Computed values

PBEsol on r²SCAN+rVV10 geometries predicts that bulk α-PbO2-type (Pbcn) GeO2 (remark: not checked against measurements) has a relative energy with respect to the bulk rutile phase (P42/mnm) of 98.0 meV per cation.